zinc-doped ZrO2 in the polar Pca2_1 phase, Zn on 3.12% of cation sites with compensating V_O on 1.56% of O sites ((111)-oriented film, ε = -2% (biaxial), one Zr31ZnO63 special quasirandom structure, monodomain, x1 along the long cell axis, x3 along P referenced to fluorite) was studied in r²SCAN (remark: not checked against measurements), where its stiffness coefficient C11 equals 380 GPa, its stiffness coefficient C22 equals 382 GPa, its stiffness coefficient C33 equals 375 GPa, its stiffness coefficient C23 equals 130 GPa, its stiffness coefficient C13 equals 121 GPa and its stiffness coefficient C12 equals 154 GPa.

wurtzite Al0.75Sc0.25N:Zr with 6.25% cation-site substitution and 2.08% of cation sites vacant for charge compensation ((0001)-oriented film at +1% biaxial strain, single Al32Sc12Zr3N48 special quasirandom structure, monodomain) was studied in LDA (remark: not checked against measurements), where its stiffness coefficient C11 equals 293 GPa, its stiffness coefficient C12 equals 154 GPa, its stiffness coefficient C13 equals 134 GPa, its stiffness coefficient C33 equals 174 GPa and its stiffness coefficient C44 equals 111 GPa.

Be-Ti co-doped wurtzite AlN with 16.7% Be and 16.7% Ti on the cation sites (zero external stress, random alloy modelled by one Al32Be8Ti8N48 SQS, no domain walls) was studied in r²SCAN (remark: not checked against measurements), where its stiffness coefficient C11 equals 350 GPa, its stiffness coefficient C12 equals 137 GPa, its stiffness coefficient C13 equals 122 GPa, its stiffness coefficient C33 equals 269 GPa and its stiffness coefficient C44 equals 113 GPa.

Within r²SCAN, Al0.75Sc0.25N (wurtzite), La content 4.17% of cation sites (zero external stress, random alloy modelled by one Al34Sc12La2N48 SQS, no domain walls) (remark: not checked against measurements) is found to have a stiffness coefficient C11 of 302 GPa, a stiffness coefficient C12 of 140 GPa, a stiffness coefficient C13 of 121 GPa, a stiffness coefficient C33 of 253 GPa and a stiffness coefficient C44 of 93 GPa.

Within HSE, polar orthorhombic (Pca21) Hf0.5Zr0.5O2 with Sr on 6.25% of the cation sites and compensating vacancies on 3.12% of the O sites (stress-free, one quasi-random Hf15Zr15Sr2O62 cell, single domain, axis 1 the long one and 3 along the polarization as counted from fluorite) (remark: not checked against measurements) is found to have a stiffness coefficient C11 of 331 GPa, a stiffness coefficient C22 of 358 GPa, a stiffness coefficient C33 of 366 GPa, a stiffness coefficient C23 of 117 GPa, a stiffness coefficient C13 of 101 GPa and a stiffness coefficient C12 of 127 GPa.

Within HSE, wurtzite ZnO with Li on 4.17% of the cation sites and In on 4.17% of the cation sites (stress-free, one quasi-random Zn44Li2In2O48 cell, single domain) (remark: not checked against measurements) is found to have a stiffness coefficient C11 of 201 GPa, a stiffness coefficient C12 of 113 GPa, a stiffness coefficient C13 of 98 GPa, a stiffness coefficient C33 of 201 GPa and a stiffness coefficient C44 of 42 GPa.

Within LDA, wurtzite Al0.75Sc0.25N:Hf with 6.25% cation-site substitution and 2.08% of cation sites vacant for charge compensation ((0001)-oriented film at -2% biaxial strain, single Al32Sc12Hf3N48 special quasirandom structure, monodomain) (remark: not checked against measurements) is found to have a stiffness coefficient C11 of 315 GPa, a stiffness coefficient C12 of 174 GPa, a stiffness coefficient C13 of 137 GPa, a stiffness coefficient C33 of 229 GPa and a stiffness coefficient C44 of 90 GPa.

Within r²SCAN, wurtzite AlN with Gd on 8.33% of the cation sites ((0001) film at -3% biaxial strain, one quasi-random Al44Gd4N48 cell, single domain) (remark: not checked against measurements) is found to have a stiffness coefficient C11 of 396 GPa, a stiffness coefficient C12 of 174 GPa, a stiffness coefficient C13 of 121 GPa, a stiffness coefficient C33 of 401 GPa and a stiffness coefficient C44 of 91 GPa.

polar orthorhombic (Pca21) HfO2 with Er on 12.5% of the cation sites and compensating vacancies on 3.12% of the O sites (stress-free, one quasi-random Hf28Er4O62 cell, single domain, axis 1 the long one and 3 along the polarization as counted from fluorite) was studied in HSE (remark: not checked against measurements), where its stiffness coefficient C11 equals 330 GPa, its stiffness coefficient C22 equals 390 GPa, its stiffness coefficient C33 equals 394 GPa, its stiffness coefficient C23 equals 130 GPa, its stiffness coefficient C13 equals 103 GPa and its stiffness coefficient C12 equals 136 GPa.

Within LDA, Mg-Zr co-doped wurtzite AlN with 8.33% Mg and 8.33% Zr on the cation sites ((0001)-oriented film at +3% biaxial strain, single Al40Mg4Zr4N48 special quasirandom structure, monodomain) (remark: not checked against measurements) is found to have a stiffness coefficient C11 of 306 GPa, a stiffness coefficient C12 of 114 GPa, a stiffness coefficient C13 of 120 GPa, a stiffness coefficient C33 of 193 GPa and a stiffness coefficient C44 of 118 GPa.

polar o-Hf0.5Zr0.5O2 co-doped on the cation sublattice with Y (12.5%) and W (6.25%) (0 GPa, Hf13Zr13Y4W2O64 quasirandom supercell, single configuration, single domain, 1-axis on the long axis, 3-axis on the polarization vector as defined from cubic fluorite) was studied in LDA (remark: not checked against measurements), where its stiffness coefficient C11 equals 359 GPa, its stiffness coefficient C22 equals 372 GPa, its stiffness coefficient C33 equals 360 GPa, its stiffness coefficient C23 equals 128 GPa, its stiffness coefficient C13 equals 117 GPa and its stiffness coefficient C12 equals 146 GPa.

Within r2SCAN+rVV10, wurtzite AlN with Zr on 12.5% of the cation sites and compensating vacancies on 4.17% of the cation sites (stress-free, one quasi-random Al40Zr6N48 cell, single domain) (remark: not checked against measurements) is found to have a stiffness coefficient C11 of 336 GPa, a stiffness coefficient C12 of 141 GPa, a stiffness coefficient C13 of 112 GPa, a stiffness coefficient C33 of 270 GPa and a stiffness coefficient C44 of 105 GPa.